Q: What does r²SCAN give for a Si vacancy with added 4 H near the interface of pseudomorphic Si0.75Ge0.25 on Si(001) (z = 3.4 Å into Si, with z = 0 at interface 1) (remark: one site in one model; not checked against measurements)?
A: The energy of reaction for passivation, with the atomic chemical potential fixed by H2 molecules and E_F at the centre of the Si0.75Ge0.25 band gap (negative if energy is released) is -2.90 eV.

Task: estimate the r2SCAN with a full core hole result for an O atom (neighbours In at 2.13 Å (which has 6 O), In at 2.14 Å (6 O), In at 2.21 Å (6 O)) in amorphous indium gallium zinc oxide with an atomic ratio of In:Ga:Zn = 4:1:1 (quenched sample no. 1, free of defects, convolved with a 1 eV broadening function, energies calibrated on the observed peak of ZnO) (remark: not checked against measurements; a learned potential made the glass).
Answer: oxygen K-edge photoabsorption cross section at peak 1 of 2 1.04 Mb and O K-edge absorption cross section at the 2nd of 2 peaks 0.83 Mb

Task: estimate the r2SCAN+rVV10//rev-vdW-DF2 result for the reaction Ni(tmeda)* → Ni(CH3N(CH3)CH2CHN(CH3)CH3)* + H* on Ni/Si-terminated NiSi(010) (axes b < a < c) (tmeda: tetramethylethylenediamine) (remark: the same calculation in rev-vdW-DF2 missed its lab check; the barrier may be too low, as DFT didn't follow the whole path; the barrier may be far too high, as the path may not begin at the reactant's lowest pose).
Answer: E_TS − E_IS, with the adsorbed reactant as initial state 1.46 eV

Q: What does r2SCAN with semicore states give for an O atom (bonded to 2 Ga and 2 Zn at 1.81 to 2.20 Å) in amorphous indium gallium zinc oxide with an atomic ratio of In:Ga:Zn = 2:1:3 (pristine structure from quench run 4) (remark: such values missed their lab check; a learned potential made the glass)?
A: The NQCC C_Q for ¹⁷O is 3.74 MHz.

Q: What does HSE06 give for the Pd_Ga defect in wurtzite GaN (P63mc, No. 186) (charge -1, spin 1, about Cs symmetry, nucleus: N with 3 Ga at 1.91 Å and 1 Pd at 2.14 Å, 2.14 Å from the atom with the most spin)?
A: The principal component of A(¹⁴N) with the smallest absolute value is 12.0 MHz, the nitrogen-14 hyperfine interaction tensor eigenvalue with the middle absolute value is 13.0 MHz, the principal ¹⁴N hyperfine coupling constant of largest magnitude is 26.9 MHz and the part of the ¹⁴N hyperfine constant a_iso due to core-electron spin polarization is -4.97 MHz.

Task: estimate the rev-vdW-DF2 result for an ordered monolayer of the carboxylic acid C11H5F17O2 (R-COOH → RCOO* + ½ H2, R = 1H,1H,2H,2H-perfluorodecyl) on bare θ-TaN(0001), ending in Ta (3.84 molecules per nm², 2 per cell) (remark: not checked against measurements).
Answer: work function of the unfunctionalized surface 5.29 eV

Q: What does r2SCAN on r2SCAN+rVV10 geometries give for an N atom (bonded to 2 C and Mo, and to Si of the surface) of intact adsorbed Mo(NtBu)2(NMe2)2 on amorphous SiO2 with 4.1 F atoms/nm² (adsorbed at an areal density of 0.69/nm²) (remark: one small patch, and a learned potential made the glass; the surface is metastable, as it has a lower form)?
A: The N Bader charge (ground state) is -1.38 e, the Q_Bader of N (final state, incl. core-hole charge) is -1.27 e and the adsorbate Bader electron gain in the core-hole state (overstates charge transfer) is 0.12.

Task: estimate the r2SCAN + harmonic transition-state theory result for a Si dangling bond (backed by two Si and one Ge, a centre of the Pb family) near the interface of SiO2 on Si0.5Ge0.5(001) strained to Si (0.9 Å into the Si0.5Ge0.5 from interface 1, total charge 0, reaction: Si-H + H′2 → Si-H′ + HH′) (remark: one path at one site in one model; only H's modes are counted; no tunnelling; the same calculation in HSE06 missed its lab check).
Answer: forward H/D kinetic isotope effect at 125 °C 2.5 and forward H/D kinetic isotope effect at 400 °C 2.2

Task: estimate the r2SCAN+rVV10 result for Ca+Si co-substituted Al0.67Sc0.33N in the zinc blende structure (cation site fractions: Ca 8.33%, Si 8.33%) (zero pressure, one Al24Sc16Si4Ca4N48 SQS).
Answer: volume per cation site 24.02 Å³

Task: estimate the r²SCAN result for the N_O–Mg_Zr center in monoclinic ZrO2 (charge +2, at a 3-fold site of O, C1 symmetry, atom: the defect's N, with 2 O, 1 Mg and 1 Zr as neighbours).
Answer: on-site force constant along the stiffest axis (all other atoms fixed) 42.6 eV/Å², middle eigenvalue of the on-site force-constant matrix with all other atoms held fixed 25.4 eV/Å² and smallest eigenvalue of the on-site force-constant matrix with all other atoms held fixed 7.13 eV/Å²

Q: What does LAK on r2SCAN geometries give for an O atom (bonded to 3 Ga and 1 Zn at 1.91 to 2.17 Å) in amorphous indium gallium zinc oxide with an atomic ratio of In:Ga:Zn = 1:4:1 (pristine structure from quench run 7) (remark: such values missed their lab check; a learned potential made the glass)?
A: The NQCC C_Q for ¹⁷O is -1.41 MHz.

Task: estimate the HISS result for the V_Sn defect in cassiterite (SnO2) (total spin moment of 0 μB in the 0 charge state and 1 μB in the -1 charge state, with a metastable structure in the 0 charge state) (remark: the same atoms are lower as another defect; a lower electronic state was found; such values missed their lab check).
Answer: reorganization energy in charge state 0, from the optimized geometry of charge state -1 2.17 eV

Task: estimate the rev-vdW-DF2 result for the band of the skeletal bend at N bonded to two C and two Ir (mixed with the skeletal bend at Ir bonded to 9 Ir and N; the 3rd highest in wavenumber of 3 such; one mode per cell) at the reacting site after the step Hf(NMe2)4 → Hf(NMe2)3* + NMe2* on bare Ir(111) (1.0 nm² cell) (remark: not checked against measurements; the product may have lower forms).
Answer: surface-normal component of the infrared intensity per cell 0.0 km/mol

Q: What does r2SCAN+rVV10 give for the short-circuited TiN(111)/wz-Al0.67Sc0.33N(0001)/TiN(111) heterostructure with each electrode terminated by its Ti plane (8 cation planes thick, ordered alloy with zigzag chains of the rarer cation, rock-salt TiN strained to fit the film, abrupt single-domain model, with Al in place of all the outermost cations at its top interface, polarized toward the top interface, at the interface that the polarization points away from) (remark: not checked against measurements; the electrode is strained by up to 5.6%)?
A: The areal density of Sc(film)–Ti(electrode) contacts is 14.5 per nm², the d_min(Sc_film–Ti_electrode) is 2.69 Å and the avg. contact length, film Sc to electrode Ti is 3.18 Å.

Task: estimate the r2SCAN+rVV10 result for the reaction N-H* + InCp → N-In* + CpH (first ligand exchange) on β-Si3N4(0001) surface with 6.0 NH2/nm² and 6.0 NH/nm² (lateral cell size 1.50 nm²).
Answer: ZPE(TS) − ZPE(adsorbed reactants) -0.11 eV, ZPE(TS) − ZPE(separated reactants) -0.10 eV, ZPE contribution to the adsorption energy of the intact reactant 0.01 eV and zero-point energy correction to the reaction energy (separated reactants to separated products) -0.04 eV

Q: What does DD-r2SCAN give for the Fe_Al defect in zinc-blende AlAs (F-43m, No. 216) (most stable configuration of each charge state) (remark: not checked against measurements)?
A: The charge-state -1 relaxation volume, Fermi level pinned to the valence band edge is 1.9 Å³, the relaxation volume ΔV_rel of the -1 charge state, Fermi energy at the conduction band edge is 4.9 Å³, the ∂E^f/∂ε_biax, (001) plane, tensile ε > 0, q = -1, E_F = VBM is -10 meV/% and the linear coefficient of E_f(ε) for uniaxial stress in the [110] direction, ε > 0 in tension, charge state -1, ε_F at the VBM is -5 meV/%.

Task: estimate the transition-state theory on HSE06-D3(BJ)//r2SCAN+rVV10 with a ωB97M-V cluster correction result for the etch step (*Si)3SiCl + NH3(g) → (*Si)3Si(NH2) + HCl(g) (NH3 replacing Cl) on Cl-terminated Si(111) (one Cl per surface Si atom) (1.15 nm² slab model) (remark: r2SCAN+rVV10 missed its lab check on barriers).
Answer: log10 of the reaction rate per free site in s⁻¹ from the gas phase at 1 Torr and 25 °C -14.7, log10 of the reaction rate per free site in s⁻¹ from the gas phase at 1 Torr and 250 °C -7.8, log10 of the reaction rate per free site in s⁻¹ from the gas phase at 1 Torr and 600 °C -4.1 and decadic logarithm of the barrier-crossing rate constant in s⁻¹ from the adsorbed state at 25 °C -8.1

Task: estimate the binary-encounter-Bethe (BEB) theory on Hartree-Fock orbitals with an ωB97M-V threshold result for gaseous Zr(GeH3)(NMe2)3 (name: tris(dimethylamido)(germyl)zirconium) (remark: not checked against measurements).
Answer: electron-impact ionisation rate coefficient for Maxwellian electrons at kT = 2 eV 1.3e-15 m³/s, electron-impact ionisation rate coefficient for Maxwellian electrons at kT = 3 eV 8.3e-15 m³/s, electron-impact ionisation rate coefficient for Maxwellian electrons at kT = 5 eV 4.8e-14 m³/s and electron-impact ionisation rate coefficient for Maxwellian electrons at kT = 10 eV 2.3e-13 m³/s

Q: What does ωB97M-V/SMD//B3LYP-D4 give for the second intermediate species in Si–N bond rupture via HF attack on SiF3-N(SiH3)2 (a molecular model of silicon nitride) in water (6 further explicit waters, etchant at 1 mol/L, associative path; at this point: adduct)?
A: The Wiberg bond index of the Si–N bond to the leaving group is 0.61, the intrinsic atomic orbital partial charge on the central silicon atom is 1.93 e, the intrinsic atomic orbital (IAO) charge of the departing nitrogen is -1.33 e and the Si-O WBO (newly formed bond) is 0.39.

Q: What does r2SCAN+rVV10 give for the band of the O-H stretch of OH bonded to two Al (the higher in wavenumber of 2 such; 3 modes per cell) at the reacting site before the step Ru(dmbd)(CO)3 → Ru(dmbd)(CO)2* + CO (dmbd = 2,3-dimethylbutadiene) on α-Al2O3(0001) (hydroxylated, bridging OH: 15.3 nm⁻²) (A_cell = 1.4 nm²) (remark: not checked against measurements)?
A: The surface-normal component of the infrared intensity per cell is 38 km/mol.

Task: estimate the PBEsol on r2SCAN geometries result for the Mo_i defect in ZrC (Fm-3m, No. 225) (remark: not checked against measurements).
Answer: Mo defect formation energy (reference: elemental bulk Mo) 8.69 eV

Task: estimate the LDA result for HfO2 (polar orthorhombic, No. 29) doped with Sc and V on 6.25% and 6.25% of the cation sites respectively (zero pressure, one Hf28Sc2V2O64 SQS) (remark: not checked against measurements).
Answer: one third of the trace of the optical dielectric tensor 5.56

Q: What does HSE06 give for interstitial O near the GeO2/Ge(001) interface (interface 1, 1.2 Å deep in Ge, 2 bonded Ge neighbours when charged 0, 2 when charged -2) (remark: one site in one model; one charge is only metastable; its rebonding leaves an atom further out short of a bond; not converged with the cell's size; its depth differs with its charge; this method missed its lab check; includes rebonding)?
A: The configuration coordinate displacement ΔQ for the 0/-2 transition is 20.1 amu^½ Å.

Task: estimate the harmonic transition-state theory on optB88-vdW//rev-vdW-DF2 result for Al(CH3CH(CH2)CH3)F* → Al(CH3CH(CH2)CH3)* + F* on Al-terminated Ni2Al3(10-11) (remark: the same calculation in rev-vdW-DF2 missed its lab check on barriers).
Answer: log10(k_f/s⁻¹) at 200 °C 10.0, log10(k_f/s⁻¹) at 300 °C 10.5, log10(k_f/s⁻¹) at 400 °C 10.9 and log₁₀(k_−1/s⁻¹), reverse step, per site with θ = 1 for each reacting adsorbate, T = 300 °C 8.0